Calculated properties

* amorphous Ga2O3, Ga atom (neighbours O at 1.80, 1.83, 1.85 and 1.86 Å; nearest metal Ga at 2.99 Å; 3.25 Å from the defect) at an O vacancy (charge +1; the missing O was bonded to 3 Ga; nearest metals Ga at 1.9 Å, Ga at 2.2 Å, Ga at 2.3 Å, Ga at 3.3 Å and Ga at 3.4 Å): HSE06 on r2SCAN geometries (remark: not checked against measurements; a learned potential made the glass; this method's Ga and In couplings were 30 to 70% too small in two measured radicals; the isotropic part lacks core polarization; this form is never the stable one in HSE06) isotropic ⁶⁹Ga hyperfine coupling -15.8 MHz, principal ⁶⁹Ga hyperfine value (smallest in size) -14.7 MHz, principal ⁶⁹Ga hyperfine value (middle in size) -16.3 MHz, principal ⁶⁹Ga hyperfine value (largest in size) -16.5 MHz
* amorphous InGaZnO4 of low density (5.24 g/cm³), Ga atom (neighbours O at 1.87, 1.90, 1.92, 1.93 and 1.98 Å; nearest metal Ga at 2.70 Å; 4.94 Å from the defect) at an O vacancy (charge +1; the missing O was bonded to 1 In, 1 Ga and 1 Zn; nearest metals In at 2.3 Å, Zn at 2.6 Å, Zn at 2.8 Å, Ga at 2.9 Å and In at 3.1 Å): HSE06 on r2SCAN geometries (remark: not checked against measurements; a learned potential made the glass; it may ionize in a larger cell; this method's Ga and In couplings were 30 to 70% too small in two measured radicals; the isotropic part lacks core polarization; this form is never the stable one in HSE06) isotropic ⁶⁹Ga hyperfine coupling 88.5 MHz, principal ⁶⁹Ga hyperfine value (smallest in size) 85.5 MHz, principal ⁶⁹Ga hyperfine value (middle in size) 85.8 MHz, principal ⁶⁹Ga hyperfine value (largest in size) 94.2 MHz